DFT results

Compound & Symmetry & Method & Remark & Lowest zone-center optical phonon frequency (negative if imaginary) [cm-1] \\
\hline
ErSBr & Pmmn & PET-OMat-S+D3(BJ) (machine-learned potential) & - & 44.50 \\
NaMgSbCl6 & #149 & r²SCAN & - & 35.62 \\
LaPd2Sb & Fm-3m & HSE06 & - & 47.08 \\
Mg2ScWO6 & #12 & SevenNet-0 (machine-learned potential) & - & -51.10 \\
Mg4Ta2O9 & #147 & MACE-MPA-0 (machine-learned potential) & doubtful & 46.44 \\
ScZn3AlO6 & #160 & rigid-ion Morse (force field) & - & 67.76 \\
Ni7Ag & #42 & EAM (force field) & - & 99.01 \\
CsRhSe2 & #166 & PBEsol & - & 62.32 \\